{"compound": "Ti5Co", "space_group": "R-3m", "method": "DFT (PBE)", "density of electronic states g(E) within roughly 0.4 eV on either side of the Fermi level [states/eV per atom]": 1.272, "free-carrier plasma energy averaged over all directions [eV]": 3.213, "basal-plane Drude plasma energy ħω_p [eV]": 3.067, "bare c-axis plasma frequency ωp,c [eV]": 3.488, "ρ × λ (directional average) [10⁻¹⁶ Ω m²]": 11.62, "in-plane ρ0 × λ (⊥ c) [10⁻¹⁶ Ω m²]": 12.36}
{"compound": "Ni4GeSi", "space_group": "Pmn21", "system": "(100) surface, 3.7 Å film", "method": "DFT (PBEsol)", "density of electronic states g(E) within roughly 0.2 eV on either side of the Fermi level [states/eV per atom]": 0.994}
{"compound": "LiAgCO3", "space_group": "P21", "method": "DFT (PBEsol)", "average volume per atom [A^3/atom]": 11.3}
{"compound": "Co2Ni2Cu(10-11) surface", "space_group": "R-3m", "system": "film thickness 4.2 Å", "method": "MACE-MPA-0 (machine-learned potential)", "surface energy γ [J m⁻²]": 2.28}
{"compound": "W2SSe2Te", "space_group": "Cm", "system": "sheet, 2 layers", "method": "r²SCAN+D3(BJ)", "average nearest-neighbor distance ⟨dNN⟩ [Å]": 2.501, "vertical distance between the top and bottom atoms [Å]": 10.24, "average layer-to-layer distance [Å]": 6.726}
{"compound": "PdAu2Cu5", "space_group": "P4/mmm", "system": "Hg dopant on an Au site (Hg(Au)) (next to 12 Cu), with 25% mercury", "method": "DFT (PBE)", "cell length a [Å]": 3.931, "lattice parameter c [Å]": 7.318, "average bond length at the dopant site (12 nearest neighbors) [Å]": 2.731, "relative change in volume per atom [%]": 1.349}
{"compound": "TaMoN", "space_group": "P4/nmm", "system": "O dopant on a N site (O(N)), 1/8 substitution", "method": "DFT (r2SCAN)", "cell length a [Å]": 3.085, "lattice parameter c [Å]": 7.836, "average bond length at the dopant site (6 nearest neighbors) [Å]": 2.273, "relative change in volume per atom [%]": 0.304}
{"compound": "Cd2ZnS3", "space_group": "I-4m2", "system": "(100) surface, 8.1 Å film", "method": "HSEsol", "conduction band minimum below the vacuum level [eV]": 3.96}
{"compound": "Fe2SeTe", "space_group": "P4mm", "system": "sheet, 4 layers", "method": "DFT-LDA", "magnetic moment per atom [μB per atom]": 0.87}
{"compound": "Li2CuP", "space_group": "P63/mmc", "system": "Pb dopant on a Li site (Pb(Li)), 1/16 substitution", "method": "DFT (r2SCAN)", "substitutional energy [eV]": 3.24}
{"compound": "TiMoN2", "space_group": "P-3m1", "method": "DFT (PBEsol)", "density of electronic states g(E) within roughly 0.2 eV on either side of the Fermi level [states/eV per atom]": 0.269, "mean Fermi velocity ⟨vF⟩ [10⁵ m/s]": 3.681}
{"compound": "HfZrTaSe6", "space_group": "Cm", "method": "PET-OMAD-S (machine-learned potential)", "remark": "doubtful: it includes the strain energy of another functional's geometry", "formation enthalpy [eV per atom]": -1.14}
{"compound": "HfRe2(10-10) surface", "space_group": "P63/mmc", "system": "film thickness 4.5 Å", "method": "DFT (r2SCAN)", "density of electronic states g(E) within roughly 0.2 eV on either side of the Fermi level [states/eV per atom]": 1.365}
{"compound": "Ca3GaAl2Sb(100) surface", "space_group": "Imm2", "system": "film thickness 10.8 Å", "method": "DFT-LDA", "vacuum work function [eV]": 3.65}
{"compound": "TiTaAlC(10-10) surface", "space_group": "P-3m1", "system": "film thickness 5.3 Å", "method": "DFT (PBE)", "vacuum work function [eV]": 4.38}
{"compound": "ordered Sn0.375Ge0.625", "space_group": "P3m1", "method": "DFT (PBE)", "cell length a [Å]": 4.307, "lattice parameter c [Å]": 14.14}